First-principles data

| Compound | Space group | System | Functional | Remark | ΔE_f [eV] |
|---|---|---|---|---|---|
| Ga2AlN3 | P-4m2 | neutral gallium vacancy (VGa) (site 2 of 3), 48-atom cell, from the pure elements | HSE06 hybrid DFT | doubtful: it includes the strain energy of another functional's geometry | 8.44 |
| ZrTiCSe | P6_3mc | neutral antisite titanium on the zirconium sublattice (TiZr), 32-atom cell, from the pure elements | r2SCAN meta-GGA | - | 0.45 |
| LaRuPd2Al4 | R-3m | neutral Al-on-La antisite, 32-atom cell, from the pure elements | rMS-RPBEl | doubtful: it includes the strain energy of another functional's geometry | 3.03 |
| TiMo2Se2Te4 | P3m1 | neutral tellurium vacancy (VTe) (site 1 of 4), 36-atom cell, from the pure elements | rVV10 | - | 2.50 |